crystal	symmetry	case	method	remark	result
K3RhO4	I4/mmm	-	MACE-MPA-0 (machine-learned potential)	-	lowest optical-branch frequency at the BZ center (negative for an imaginary mode) -32.47 cm⁻¹
tetragonal CaPb2Te3	I4/mmm, No. 139	-	DFT (LDA)	-	E_form -0.8 eV/atom
orthorhombic Yb2AgAuIn4	Amm2, No. 38	-3% strain applied along the [010] axis	DFT-r2SCAN	-	V/N 23 Å^3/atom
hexagonal Rb4KNaSb2	P-6m2, No. 187	-	DFT-r2SCAN	-	hole conductivity effective mass (directional harmonic mean) 1.437 m_e
orthorhombic Ba2MnSe4	Fmmm, No. 69	-3% strain applied along the [100] axis	BEEF-vdW	not the ground state	net magnetic moment μ 0.0 μ_B/atom
tetragonal PdNiSn2	P4mm, No. 99	-	DFT-HSE06	-	calculated band gap Eg 0.0 eV
trigonal Ga5Al3Te3Se5	P3m1, No. 156	-	HSE06+D3	-	V/N 27 Å^3/atom
hexagonal YPdHg	P-62m, No. 189	-	DFT-r2SCAN	-	average DOS within approximately ±0.2 eV of the Fermi level 0.650 states/eV per atom